{"formula": "a Ge dangling bond (backed by three O) near the interface of GeO2 on Ge(001)", "case": "3.7 Å into the amorphous GeO2 from interface 2, total charge 0, reaction: Ge-H + NH3 → Ge-NH2 + H2", "xc": "HSE06", "remark": "one path at one site in one model; the bonds that change differ from those named; the products have a lower arrangement; not checked against measurements", "energy of the final state relative to the neutral passivated site alone and NH3 in the gas [eV]": 0.65}